Simulation summary

gaseous Ni(CO)3(PF3), name: tricarbonyl(trifluorophosphine)nickel
functional: ωB97M-V//ωB97X-D3(BJ)
remark: not checked against measurements; the double hybrid and the other functionals disagree
vertical ionization energy: 8.64 eV
adiabatic ionization energy: 7.92 eV

gaseous InCl(OEt), name: chloro(ethoxo)indium
functional: CCSD(T)//ωB97X-D3(BJ)
remark: not checked against measurements
vertical ionization energy: 8.45 eV
vertical electron affinity: 2.39 eV
adiabatic electron affinity: 3.05 eV
anion vertical detachment energy: 3.49 eV

gaseous GaMe(SH), name: methyl(sulfanyl)gallium
functional: CCSD(T)//ωB97X-D3(BJ)
remark: not checked against measurements
vertical ionization energy: 7.62 eV
adiabatic ionization energy: 6.63 eV
vertical electron affinity: 1.24 eV
adiabatic electron affinity: 1.72 eV
anion vertical detachment energy: 2.08 eV

gaseous SiH3Cl, name: chlorosilane
functional: PBE0-D3(BJ)//ωB97X-D3(BJ)
vertical ionization energy: 11.42 eV
adiabatic ionization energy: 11.04 eV

gaseous Ta(iPr)F4, name: tetrafluoro(isopropyl)tantalum
functional: B2GP-PLYP-D3(BJ)//ωB97X-D3(BJ)
remark: not checked against measurements
vertical ionization energy: 10.46 eV
adiabatic ionization energy: 8.99 eV
vertical electron affinity: 0.24 eV
adiabatic electron affinity: 0.87 eV
anion vertical detachment energy: 1.79 eV

gaseous HNC, name: hydrogen isocyanide
functional: ωB97M-V//ωB97X-D3(BJ)
vertical ionization energy: 12.28 eV
adiabatic ionization energy: 12.20 eV

gaseous AlHFCl, name: chlorofluorohydridoaluminium
functional: PBE0-D3(BJ)//ωB97X-D3(BJ)
vertical ionization energy: 11.95 eV
adiabatic ionization energy: 11.27 eV

gaseous PtF4, name: platinum tetrafluoride
functional: CCSD(T)//ωB97X-D3(BJ)
remark: not checked against measurements; a large triples correction
vertical ionization energy: 12.81 eV

gaseous SnH2I, name: dihydridoiodotin
functional: PBE0-D3(BJ)//ωB97X-D3(BJ)
remark: not checked against measurements
vertical ionization energy: 8.26 eV
adiabatic ionization energy: 7.56 eV
adiabatic electron affinity: 2.61 eV

gaseous SiH2(SMe), name: dihydrido(methanethiolato)silicon
functional: r2SCAN-D4//ωB97X-D3(BJ)
remark: not checked against measurements
vertical ionization energy: 7.88 eV
adiabatic ionization energy: 7.09 eV
vertical electron affinity: 0.78 eV
adiabatic electron affinity: 1.52 eV
anion vertical detachment energy: 2.21 eV

gaseous Ge2H6, name: digermane
functional: B2GP-PLYP-D3(BJ)//ωB97X-D3(BJ)
vertical ionization energy: 10.30 eV

gaseous RuF(CO)2, name: dicarbonylfluororuthenium
functional: CCSD(T)//ωB97X-D3(BJ)
remark: not checked against measurements
vertical ionization energy: 9.92 eV
vertical electron affinity: 2.53 eV
adiabatic electron affinity: 2.77 eV
anion vertical detachment energy: 2.91 eV

gaseous B(OMe), name: methoxoboron
functional: r2SCAN-D4//ωB97X-D3(BJ)
remark: not checked against measurements
vertical ionization energy: 8.99 eV
adiabatic ionization energy: 8.68 eV

gaseous SiCl2(NMe2)2, name: dichlorobis(dimethylamino)silane
functional: ωB97M-V//ωB97X-D3(BJ)
remark: not checked against measurements
vertical ionization energy: 8.80 eV
adiabatic ionization energy: 8.09 eV

gaseous InCl(OH2), name: aquachloroindium
functional: PBE0-D3(BJ)//ωB97X-D3(BJ)
remark: not checked against measurements
vertical ionization energy: 9.04 eV
adiabatic ionization energy: 8.51 eV
vertical electron affinity: 0.17 eV
adiabatic electron affinity (the anion is in loosely held pieces): 0.58 eV
anion vertical detachment energy (the anion is in loosely held pieces): 1.00 eV

gaseous BI, name: boron monoiodide
functional: CCSD(T)//ωB97X-D3(BJ)
vertical ionization energy: 9.41 eV
adiabatic ionization energy: 9.26 eV

gaseous BBr2I, name: dibromoiodoborane
functional: PBE0-D3(BJ)//ωB97X-D3(BJ)
vertical ionization energy: 9.58 eV
adiabatic ionization energy: 9.52 eV

gaseous AsH2(NHMe), name: (methylamino)arsine
functional: CCSD(T)//ωB97X-D3(BJ)
remark: not checked against measurements
vertical ionization energy: 9.21 eV
adiabatic ionization energy: 8.30 eV

gaseous MoCl4I, name: tetrachloroiodomolybdenum
functional: r2SCAN-D4//ωB97X-D3(BJ)
remark: not checked against measurements
vertical ionization energy: 8.61 eV
adiabatic electron affinity: 3.88 eV

gaseous Sb(SiMe3), name: (trimethylsilyl)antimony
functional: r2SCAN-D4//ωB97X-D3(BJ)
remark: not checked against measurements
vertical ionization energy: 7.98 eV
adiabatic ionization energy (the cation is rearranged): 7.60 eV
vertical electron affinity: 1.33 eV
adiabatic electron affinity: 1.46 eV
anion vertical detachment energy: 1.56 eV

gaseous InH2(NMe3), name: dihydrido(trimethylamine)indium
functional: B2GP-PLYP-D3(BJ)//ωB97X-D3(BJ)
remark: not checked against measurements
vertical ionization energy: 6.33 eV
adiabatic ionization energy: 5.34 eV
vertical electron affinity: 0.26 eV
adiabatic electron affinity: 0.82 eV
anion vertical detachment energy: 1.26 eV

gaseous Hf(OMe)4(PH3), name: tetramethoxo(phosphine)hafnium
functional: r2SCAN-D4//ωB97X-D3(BJ)
remark: not checked against measurements
vertical ionization energy: 8.24 eV
adiabatic ionization energy (the cation is rearranged): 7.49 eV

gaseous [CuCl]2, name: copper monochloride dimer
functional: PBE0-D3(BJ)//ωB97X-D3(BJ)
vertical ionization energy: 8.99 eV

gaseous TiF4(C2H4), name: (ethylene)tetrafluorotitanium
functional: B2GP-PLYP-D3(BJ)//ωB97X-D3(BJ)
remark: not checked against measurements
vertical ionization energy: 11.21 eV
adiabatic ionization energy (the cation is in loosely held pieces): 10.08 eV
vertical electron affinity: 0.54 eV
adiabatic electron affinity (the anion is in loosely held pieces): 1.63 eV
anion vertical detachment energy (the anion is in loosely held pieces): 2.72 eV

gaseous TaCl5(thf), name: pentachloro(tetrahydrofuran)tantalum
functional: PBE0-D3(BJ)//ωB97X-D3(BJ)
remark: not checked against measurements
vertical ionization energy: 9.95 eV
adiabatic ionization energy: 9.30 eV
vertical electron affinity: 1.85 eV
adiabatic electron affinity: 2.12 eV
anion vertical detachment energy: 2.38 eV

gaseous Sn(NH2)3, name: triamidotin
functional: CCSD(T)//ωB97X-D3(BJ)
remark: not checked against measurements
vertical ionization energy: 7.37 eV
vertical electron affinity: 1.47 eV
adiabatic electron affinity: 2.08 eV
anion vertical detachment energy: 2.46 eV

gaseous SiCl4, name: silicon tetrachloride
functional: r2SCAN-D4//ωB97X-D3(BJ)
remark: this method's mean absolute error is over its lab check's limit
vertical ionization energy: 11.13 eV
adiabatic electron affinity: 0.85 eV

gaseous PH2Cl, name: chlorophosphine
functional: CCSD(T)//ωB97X-D3(BJ)
vertical ionization energy: 10.29 eV

gaseous POF, name: fluorooxophosphorus
functional: B2GP-PLYP-D3(BJ)//ωB97X-D3(BJ)
remark: not checked against measurements
vertical ionization energy: 12.29 eV
adiabatic ionization energy: 11.96 eV
vertical electron affinity: 0.45 eV
adiabatic electron affinity: 0.73 eV
anion vertical detachment energy: 0.95 eV

gaseous Al(vinyl)Cl2, name: dichloro(vinyl)aluminium
functional: CCSD(T)//ωB97X-D3(BJ)
remark: not checked against measurements
vertical ionization energy: 10.93 eV
adiabatic ionization energy: 9.94 eV
adiabatic electron affinity: 0.87 eV
anion vertical detachment energy: 1.97 eV

gaseous Rh(acac)3, name: tris(acetylacetonato)rhodium
functional: B2GP-PLYP-D3(BJ)//ωB97X-D3(BJ)
remark: not checked against measurements
vertical ionization energy: 7.91 eV
adiabatic ionization energy: 7.57 eV
adiabatic electron affinity: 0.56 eV
anion vertical detachment energy: 2.06 eV

gaseous HfMeCl2, name: dichloro(methyl)hafnium
functional: CCSD(T)//ωB97X-D3(BJ)
remark: not checked against measurements
vertical ionization energy: 7.65 eV
adiabatic ionization energy: 7.29 eV
vertical electron affinity: 1.14 eV
adiabatic electron affinity: 1.19 eV
anion vertical detachment energy: 1.26 eV